DFT results

1. tetragonal Ag₃Cl₂F (space group I4/mmm): PBEsol volume 18.4 Å³ per atom
2. monoclinic Bi₂Sb₂SeTe₅ (space group Pm), ultrathin sheet, 1 monolayer: LDA energy of formation -0.11 eV per atom
3. BiSbSTe2 (space group R3m): MS2 mean electron mass 0.21 electron masses
4. trigonal SSe₅Zn₆ (space group P3m1), neutral interstitial Zn, calculated in a cell of 48 atoms: r2SCAN (remark: doubtful) net spin moment of the cell 0.000 μB
5. chalcopyrite lithium indium telluride, neutral vacant Te site, vs. pure elements, 32 atoms/cell: LDA (remark: doubtful: it includes the strain energy of another functional's geometry) defect formation energy 2.00 eV
6. orthorhombic CoMnSi (space group Pnma), (1 0 0) face, film thickness 5.6 Å: PBEsol mean distance to the nearest neighbour 2.270 Å, distance between the film's outermost nuclei 4.850 Å, shortest distance between two atoms 2.168 Å
7. hexagonal OSSeTi₂ (space group P6̄m2), neutral vacant S site (6-fold site), calculated in a cell of 30 atoms: LDA density of states within about 0.4 eV of the Fermi level 0.726 states/eV per atom
8. tetragonal Ge₂LaPd₂ (space group I4/mmm): r2SCAN density of states within about 0.2 eV of the Fermi level 0.517 states/eV per atom
9. TiNbB4 (space group P6/mmm), neutral Ti vacancy, 24-atom cell, from the pure elements: PBEsol defect formation energy 4.38 eV
10. tetragonal CoFe₂Ni (space group P4/mmm): PBEsol energy of formation 0.03 eV per atom
11. hexagonal ordered Ge₁.₅Si₁.₅N₄ (space group P6̄), In substituting for Ge, substitution level 1/6: PBE (remark: doubtful: the moment doesn't fit the electron count, so bands are partly filled on this k-mesh) computed widest gap near the Fermi level 2.883 eV, computed gap between filled and empty levels 0.000 eV
12. monoclinic ordered In₀.₅Ga₀.₅Se (space group Cm), ultrathin sheet, 1 monolayer: HSE06@PBE computed band gap 2.39 eV
13. Mn2P (space group P-62m), As substituting for P (site 2 of 2), 16.7% As: PW91 density of states within about 0.4 eV of the Fermi level 0.873 states/eV per atom, spin polarisation near the Fermi level 17.92 %, net spin moment of the cell 23.8 μB, largest spin moment on one atom 2.906 μB
14. tetragonal CoHf₂Mn (space group P4/mmm), (1 1 0) face, film thickness 6.6 Å: PBE (remark: doubtful) density of states within about 0.2 eV of the Fermi level 1.536 states/eV per atom
15. orthorhombic zinc monoarsenide, (0 1 0) face, film thickness 7.3 Å: PBE ionization potential 4.88 eV
16. Y3ScIn2N6 (space group Pmmm), neutral N vacancy (next to 4 In and 2 Y), 24-atom cell: r2SCAN mean outward shift of the defect site's first shell of neighbours 0.032 Å, largest shift of a host atom 0.131 Å
17. cubic Cu₃O₄ (space group Fd3̄m): PBEsol volume 9.9 Å³ per atom
18. rhombohedral copper chromium disulfide (space group R3m), (112̄0) face, film thickness 5.2 Å: r2SCAN work function 5.21 eV
19. orthorhombic Cd₂HgS₄Zn (space group Amm2): PBEsol (remark: doubtful) mean electronic relative permittivity 7.864, long-wavelength refractive index (mean over directions) 2.804
20. monoclinic Ir₃O₈Ru (space group C2/m), N substituting for O (site 3 of 3), N doping level: 12.5%: TPSS density of states within about 0.4 eV of the Fermi level 0.434 states/eV per atom
21. aluminum phosphide, (110)-oriented film, slab thickness of about 10 Å: PBEsol computed band gap 0.92 eV
22. ordered Hf₀.₄Zr₀.₆S₂, ultrathin sheet: PBEsol ionization potential 6.45 eV
23. trigonal Pt₂S₆Sn (space group P3̄1m): optB88-vdW volume 21.5 Å³ per atom
24. monoclinic AlGaIn₄N₆ (space group Cm): optB86b-vdW (remark: doubtful: the gap is so narrow that the bands may be inverted) hole mass (harmonic mean over directions) 0.144 m_e
25. cubic AsGa₄N₃ (space group P4̄3m), neutral vacant N site, vs. pure elements, 32 atoms/cell: PBEsol defect formation energy 0.46 eV
26. YPtGa3 (space group I-4m2): PBE density of states within about 0.4 eV of the Fermi level 0.390 states/eV per atom
27. rhombohedral MnNiSe₂ (space group R3m): SevenNet-l3i5 (machine-learned potential) (remark: doubtful: it includes the strain energy of another functional's geometry) energy of formation -0.24 eV per atom
28. cubic europium sulfide (space group Fm3̄m): PBEsol lattice constant a 5.715 Å, density 6.549 g/cm³, mean distance to the nearest neighbour 2.857 Å, mean distance from S to its 6 nearest neighbours 2.857 Å [observed: a = 5.968 Å (cubic, 298.15 K), density = 5.75 g/cm³ (cubic, theoretical density)]
29. Hf2NbCN2 (space group P3m1), Zr substituting for Hf (next to 6 N), 1 in 8: r2SCAN lattice constant a 3.206 Å, lattice constant c 7.797 Å, mean distance from the doped site to its 6 nearest neighbours 2.275 Å, change in volume per atom 0.363 %
30. trigonal calcium zirconate (space group P3m1), (112̄0) face, film thickness 3.5 Å: LDA computed band gap 3.66 eV
31. monoclinic GeHfSi₃Ti (space group C2), (1 0 0) face, film thickness 6.5 Å: LDA (remark: doubtful) density of states within about 0.2 eV of the Fermi level 0.577 states/eV per atom
32. tetragonal Cr₃GeN (space group P4̄2₁m), (1 0 0) face, film thickness 10.6 Å: LDA (remark: doubtful) work function 3.57 eV